First-principles data

W(110)/w-Al$_{0.67}$Sc$_{0.33}$N(0001)/W(110) capacitor in short circuit, thickness 6 cation layers, zigzag-chain ordering of the minority cation, bcc-W strained to the film's in-plane lattice, single domain, abrupt interfaces / TASK on r2SCAN+rVV10 geometries (remark: the same calculation in r2SCAN+rVV10 missed its lab check; the film is so thin that its interfaces distort its middle; includes any change in the interface's bonding) / change in electron Schottky barrier height on polarization reversal (P away from minus toward the electrode) -0.66 eV
Si$_{0.5}$Ge$_{0.5}$(100)-(2×1):F (one F per dimer atom), etch step (*Ge)(*GeF)(*Si)SiF + HF(g) → (*Ge)(*GeF)SiF2 + *SiH (HF breaking the Si-Si back bond), scission of the 2.35 Å bond at the Si center initially coordinated by one F (1.59 Å), one Si (2.35 Å) and two Ge (2.39, 2.47 Å), 1.22 nm² cell / HSE06-D3(BJ)//r2SCAN+rVV10 with a ωB97M-V cluster correction (remark: r2SCAN+rVV10 missed its lab check on barriers; one random arrangement of the alloy) / E(TS) − E(adsorbed reactants) 1.80 eV / transition state energy E$_{TS}$ referenced to the free reactants 1.30 eV / ΔE‡_rev 2.21 eV
otherwise hydrogen-terminated 4H-SiC(0001) surface with steps one bilayer high, reaction C2H5* → H* + C2H4(g) (β-hydride elimination; the group's β H atom goes to the C atom that bore the alkyl) at two neighbouring atoms of a step's edge (C-C2H5 and C-H), 2.62 nm² supercell / r2SCAN+rVV10 / E$_{ZPE}$(TS) − E$_{ZPE}$(initial state) -0.21 eV / ZPE contribution to the reaction energy, taken to the separated products -0.17 eV
diamond cubic Si (Fd-3m), C on Si's site next to Zn on Si's site, charge -2, C3v symmetry / HSE06 at r2SCAN's lattice / mean bond length d_C–Si from the defect C to its 3 nearest Si atoms (64-atom host supercell, 1×1×1 k-mesh) 1.940 Å
adsorbate-free Ge-terminated Si(001) surface with 2×1 periodicity, reaction Sb (adatom) + Ge (top layer) → Sb (top layer) + Ge (adatom) (an adatom's exchange into the top layer), 2.36 nm² supercell / rev-vdW-DF2//r2SCAN+rVV10 (remark: not checked against measurements) / Δ$_{r}$E -0.11 eV
(O$_{2}$)_i in low-density a-InGaZnO$_{4}$ (ρ = 5.24 g cm⁻³), adjacent to a void, where the charge 0 state is a triplet O$_{2}$ molecule with no metal bound to either O, Fermi energy at the conduction band edge, relative to gaseous O$_{2}$ / HISS (remark: a learned potential made the glass; not checked against measurements, and a related check on crystals missed; without dispersion; one site in one model) / charged-state formation energy (q = 0) 0.03 eV
hydroxylated anatase TiO2(001), with 4.7 terminal OH per nm², reaction OH* + aniline → NHPh* + H2O (surface group's replacement), 1.28 nm² cell / r2SCAN+rVV10 (remark: not checked against measurements) / E$_{ads}$ before reaction (negative = bound) -1.07 eV / overall reaction energy, from separated reactants to separated products 0.42 eV / reaction energy excluding product desorption (separated reactants to adsorbed products) -0.04 eV / desorption energy of the gas-phase product 0.46 eV
B32 LiIn, r2SCAN-relaxed structure / LAK (remark: the lattice has imaginary phonons at 295 K in one or more functionals) / average Fermi velocity 7.71 ×10⁵ m/s
bare bixbyite In2O3(111), reaction InCl3* + pyridine(g) → InCl3(py)* (py = pyridine) at a top In atom (originally bonded to 5 O), 1.78 nm² cell / RPBE//r2SCAN+rVV10 (remark: not checked against measurements; a state may be metastable; the last uptake includes an O atom's return to its site) / ΔE of ligand uptake -0.67 eV
silylated SiO$_{2}$ (α-cristobalite, (101) face) with 2.4 –OSi(CH₃)₃ and 2.4 residual OH per nm², Cl atom (bonded to Si of the surface) of reacted Cl2 (split into CH3Cl (with CH3 from the slab, with no bond to the surface) and Cl (on Si)), coverage 0.61 × 10¹⁴ cm⁻² / r2SCAN+rVV10 (remark: one of several forms of this termination; other products may be lower) / Cl–Si bond length to the surface 2.07 Å / Δz above the uppermost heavy atom of the adsorbate-free surface 0.2 Å
aqueous [Co(CH$_{2}$N$_{5}$)(H$_{2}$O)$_{5}$]²⁺ ion, octahedral, quintet, ligand bound by 1 ring N; ligand, in any protonation state: 5-aminotetrazolate / ωB97M-V/SMD//B3LYP-D4 with no outer waters (remark: a ligand is largely a radical, so the oxidation state is only formal) / HOMO level -9.829 eV / lowest virtual orbital energy ε$_{L}$ (possibly a diffuse state) -2.794 eV / implicit-solvent free energy of solvation -954.1 kJ mol⁻¹ / μ about the COM 20.70 D
Cl substituting for one Pt atom at a depth of 2.3 Å in Pt(111) / r2SCAN+rVV10 on rescaled rev-vdW-DF2 geometries (remark: the same calculation in rev-vdW-DF2 missed its lab check on pure metals) / reaction energy for substituting Cl for Pt, consuming HCl(g) and yielding ½ H$_{2}$(g) and Pt(s) 3.24 eV / E$_{seg}$ (vs. equivalent site 4.6 Å deep, negative when this site is preferred) -0.24 eV